DFT results

At the PBEsol level, CuZrGe (I4/mmm) shows a minimum optical phonon frequency ω<sub>min</sub> at the Γ point (imaginary modes negative) of 115.8 cm⁻¹, a ρ<sub>ph</sub>(300 K) in the ab plane of 12.49 μΩ·cm, a phonon-induced electrical resistivity in the c direction at 300 K of 15.04 μΩ·cm, an e-ph coupling constant of 0.176 and an electron MFP at 300 K of 14.47 nm.

According to r2SCAN, AgCu<sub>2</sub>PS<sub>4</sub> (Pmn2<sub>1</sub>) (+2.4% axial strain along [010] at fixed cross-section) has a minimum optical phonon frequency ω<sub>min</sub> at the Γ point (imaginary modes negative) of 40.03 cm⁻¹, a ⟨ε<sub>∞</sub>⟩ of 7.791 and a static refractive index n(0) averaged over directions of 2.791.

At the HSE06+D3(BJ) level, HfNbSe<sub>2</sub>Te<sub>2</sub> (P-3m1) (keeping the HfTiSe<sub>2</sub>Te<sub>2</sub> lattice) shows a minimum optical phonon frequency ω<sub>min</sub> at the Γ point (imaginary modes negative) of 38.53 cm⁻¹.

At the r2SCAN level, chalcopyrite silver aluminium sulfide shows a minimum optical phonon frequency ω<sub>min</sub> at the Γ point (imaginary modes negative) of 37.02 cm⁻¹, a ⟨ε<sub>∞</sub>⟩ of 5.263, a static refractive index n(0) averaged over directions of 2.294 and a linear birefringence (e-ray index minus o-ray index) of -0.076. In the lab, it shows a refractive index of 2.3 (chalcopyrite).

According to HSE12s, TiPdPtGa (F-43m) (on the lattice of TiPdNiGa) has a minimum optical phonon frequency ω<sub>min</sub> at the Γ point (imaginary modes negative) of 82.52 cm⁻¹.

At the r2SCAN level, MgHf<sub>3</sub>O<sub>4</sub> (Pm-3m) (keeping the MgHf<sub>3</sub>N<sub>4</sub> lattice) shows a minimum optical phonon frequency ω<sub>min</sub> at the Γ point (imaginary modes negative) of -434.9 cm⁻¹.

At the r2SCAN level, IrAg<sub>2</sub>CuAl<sub>4</sub> (P3m1) (under uniaxial strain of +1.6% in the [11-20] direction) shows a minimum optical phonon frequency ω<sub>min</sub> at the Γ point (imaginary modes negative) of 39.91 cm⁻¹.

According to PBEsol, Cd<sub>4</sub>HgSeTe<sub>4</sub> (I-4) (under uniaxial strain of -1.2% in the [110] direction) has a minimum optical phonon frequency ω<sub>min</sub> at the Γ point (imaginary modes negative) of 32.41 cm⁻¹.

At the PBEsol level, SrAgCuGe<sub>2</sub> (I-4m2) shows a minimum optical phonon frequency ω<sub>min</sub> at the Γ point (imaginary modes negative) of 53.23 cm⁻¹.

According to PBEsol, Sc2ZnGa (Fm-3m) has a minimum optical phonon frequency ω<sub>min</sub> at the Γ point (imaginary modes negative) of 149.2 cm⁻¹.

At the MACE-MPA-0 (machine-learned potential) level, D019 Fe3Sn (P63/mmc) (-2.4% biaxial strain in the (0001) plane) shows a minimum optical phonon frequency ω<sub>min</sub> at the Γ point (imaginary modes negative) of 74.35 cm⁻¹.

According to r2SCAN, B<sub>2</sub>NAs (P-4m2) (at 2.5 gigapascals) has a minimum optical phonon frequency ω<sub>min</sub> at the Γ point (imaginary modes negative) of 325.0 cm⁻¹.